DFT results

zinc-blende indium(III) arsenide (F-43m), Zn_{i} center, in the q = +2 charge state
functional: DFT-PBEsol
interatomic separation r(Zn-As) for the 4 As atoms closest to Zn: 2.61 angstrom
interatomic separation r(Zn-In) for the 6 In atoms closest to Zn: 3.18 angstrom